Simulation summary

The (100) surface plane of Y2RhAl4Ge2 [I4/mmm, tetragonal] (8.3 Å film) was studied in HISS, where its WF equals 4.05 eV.

The (010) surface plane of YbNiC2 [Amm2, orthorhombic] (4.5 Å film) was studied in PBEsol, where its WF equals 3.92 eV.

Within PBEsol, the (0001) surface plane of Nb4V2Mo3 [P-3m1, trigonal] (16.3 Å film) is found to have a WF of 4.06 eV.

The (100) surface plane of FePtCu2 [I-4m2, tetragonal] (7.4 Å film) was studied in r2SCAN+rVV10, where its WF equals 4.82 eV.